Computed values

* one adsorbed O atom on an Ni(111) substrate: transition-state theory on RPBE (remark: the same calculation in r2SCAN+rVV10 missed its lab check on barriers) single-path hopping rate in the most favourable direction at 25 °C 33000 s⁻¹, single-path hopping rate in the most favourable direction at 100 °C 1.6e+06 s⁻¹, single-path hopping rate in the most favourable direction at 250 °C 1.4e+08 s⁻¹, single-path hopping rate in the most favourable direction at 400 °C 1.6e+09 s⁻¹
* dried a-SiO2 with strained, exposed Si atoms and 1.4 free OH groups per nm², C atom (bonded to 3 H and C) of intact adsorbed EtCOOH, adsorbate coverage of 0.69 per nm²: HSE06 ΔSCF on r2SCAN+rVV10 geometries (remark: not checked against measurements; one small patch, and a learned potential made the glass; the surface is metastable, as it has a lower form; at best metastable, as a reacted form is lower) core-level C 1s binding-energy shift (relative to C bonded to 3 H and C in gaseous EtCOOH) 0.47 eV
* CH3N(C)CH2CN(CH)CH3 adsorbed on Co(0001): rev-vdW-DF2 net adsorbate charge (Bader partitioning of the electron density) -1.01 e, work function shift on adsorption at 1 adsorbate per 0.85 nm² -1.78 eV, ω_max of the adsorbate (harmonic) 3025 cm⁻¹
* interstitial carbon just below the Al/Co-terminated (110) surface of CoAl, areal carbon concentration 1.5 nm⁻², lowest-energy configuration with the atom 2.15–4.3 Å below the surface: rev-vdW-DF2 (remark: a whole plane shifted sideways, so it may depend on the slab's size) signed vertical distance of C above the clean slab's top atoms -3.03 Å, shortest C–Co distance 1.88 Å, shortest C–Al distance 1.90 Å, Bader effective charge of C -1.65 e
* CH3CHO_ad → CH3CO_ad + H_ad on δ-Ni2Si (100) (Ni-terminated, axes b < a < c): harmonic transition-state theory on r2SCAN+rVV10//rev-vdW-DF2 (remark: the same calculation in rev-vdW-DF2 missed its lab check on barriers) log10 of the rate constant of the forward reaction in s⁻¹ at 200 °C 12.8, log10 of the rate constant of the forward reaction in s⁻¹ at 300 °C 12.7, log10 of the rate constant of the forward reaction in s⁻¹ at 400 °C 12.7, base-10 logarithm of the per-site reverse rate constant in s⁻¹ at 300 °C and unit coverages 9.2, common logarithm of the reaction probability per molecule striking the surface from the gas at 300 °C 0.0
* MFM capacitor at 0 V (ferroelectric: tetragonal P4mm PbTiO3 (001), both electrodes: Cr (001)), 17-cation-layer film, PbO termination, bcc-Cr strained to the film lattice, abrupt monodomain model: LDA on r2SCAN+rVV10 geometries (remark: the same calculation in r2SCAN+rVV10 missed its lab check; carriers spilled into the film in r2SCAN+rVV10, so barriers and fields reflect a pinned band edge, not the interface; includes any change in the interface's bonding) n-type SBH difference between polarization states (away from minus toward the electrode) -0.15 eV
* La on Si's site in a stack of amorphous SiO2 between W(110) electrodes with 1.8 more O per nm², 3.0 Å from the electrode's outer plane at interface 1, at a site bonded to 4 O, 8.8×10¹³ per cm²: DFT-HSE06 (remark: one site in one model; the defect moves or rebonds away from this site; includes another atom's leaving its site; only its sign was checked against measurements) electron barrier shift (positive for an increase in effective work function) -0.24 eV
* Al-doped wurtzite Zn0.67Mg0.33O with Al on 4.17% of cation sites and charge-compensating vacancies on 2.08% of cation sites, unstressed, disorder represented by a single Zn29Mg16Al2O48 quasirandom cell: DFT-HSE06 (remark: not checked against measurements) static dielectric constant perpendicular to c at fixed strain 7.04, static dielectric constant along c at fixed strain 8.28